formula  symmetry  case  functional  remark  highest-frequency Γ mode without LO–TO splitting [1/cm]
ZrAl3-type Pd3In  I4/mmm  +2% biaxial strain in the (100) plane  DFT (PBEsol)  without LO-TO splitting  201
NbAl  Cmmm, No. 65  -  r2SCAN meta-GGA  without LO-TO splitting  321